First-principles data

Q: What does GGA-PBE give for HfSnO4 in Cmmm, orthorhombic (uniaxial strain ε = -1.2% along [100])?
A: The theoretical Eg^dir is 2.520 eV.

Task: estimate the DFT-LDA result for Nb8N5 in P4/mmm, tetragonal.
Answer: theoretical bandgap 0.00 eV

Q: What does GGA-PBEsol give for brownmillerite Ba2In2O5 (uniaxial strain ε = -2% along [100])?
A: The distance from In to its farthest first-shell neighbor is 2.265 Å and the average strain perpendicular to the loading direction is 0.785 %.

Q: What does GGA-PBEsol give for SbNiO3 in R-3c, rhombohedral?
A: The volume is 10.5 Å³/atom.

Task: estimate the SevenNet-0 (machine-learned potential) result for LuTbMn4 in F-43m.
Answer: speed of sound (longitudinal, polycrystalline) 3.432 km/s, transverse acoustic velocity vT in polycrystalline form 0.988 km/s and elastic Debye temperature θD 134.4 K

Task: estimate the GGA-PBE result for MgCu2O4 in I41/amd, tetragonal.
Answer: E − E(I41/a) 22.03 meV/atom

Task: estimate the GGA-PBEsol result for CuAuSn in I4/mmm.
Answer: mean density of states in a window of roughly ±0.2 eV centred on EF 0.296 states/eV per atom

Q: What does GGA-PBEsol give for TaN in P63/mmc, hexagonal (-1.5% (11-20) biaxial strain)?
A: The mean density of states in a window of roughly ±0.2 eV centred on EF is 0.165 states/eV per atom and the average Fermi velocity is 4.502 10⁵ m/s.

As measured, PbTe (Fm-3m) has a shear modulus of 22.6 GPa, a Young's modulus of 58 GPa, a Poisson's ratio of 0.27 (cubic, polycrystal, 293 K, isotropic average from single-crystal data), a longitudinal speed of sound of 2910 m/s (rock-salt, ultrasonic) and a transverse speed of sound of 1610 m/s (rock-salt, ultrasonic).
Q: What does GGA-PBEsol give for PbTe in Fm-3m, cubic?
A: The Voigt–Reuss–Hill shear modulus is 27.06 GPa, the VRH-averaged elastic modulus E is 67.86 GPa, the polycrystalline Poisson's ratio ν (Hill average) is 0.254, the speed of sound (longitudinal, polycrystalline) is 3.155 km/s and the transverse acoustic velocity vT in polycrystalline form is 1.812 km/s.

Task: estimate the GGA-PBEsol result for AlGaHfMoO8 in Cm, monoclinic (remark: doubtful).
Answer: direction-averaged hole mass mh (harmonic mean) 6.127 m_0

Task: estimate the GGA-PBEsol result for TiTa in Cmmm, orthorhombic (uniaxial strain ε = -1.6% along [100]) (remark: without LO-TO splitting).
Answer: ω_max(Γ) 168 cm-1

Q: What does GGA-PBEsol give for V3Co in Pm-3n (+0.8% biaxial strain in the (001) plane)?
A: The theoretical bandgap is 0.00 eV.

Q: What does GGA-PBEsol give for InVCSn in P3m1, trigonal (at p = 1.5 GPa)?
A: The mean density of states in a window of roughly ±0.2 eV centred on EF is 0.647 states/eV per atom, the degree of spin polarisation around EF is 20.30 % and the largest single-site spin moment (m_max) is 0.259 μB.

Q: What does r2SCAN meta-GGA give for BaSrTi2O6 in I4mm, tetragonal (-2.4% (001) biaxial strain) (remark: doubtful)?
A: The effective mass of electrons is 0.64 m_0.

Q: What does r2SCAN meta-GGA give for a sheet of HfTiSe2Te2 (-2% biaxial strain in its plane) (remark: doubtful)?
A: The work function Φ is 5.00 eV.

Q: What does PET-OMat-S+D3(BJ) (machine-learned potential) give for HTlO2 in Pa-3, cubic?
A: The volume is 10.8 Å³/atom.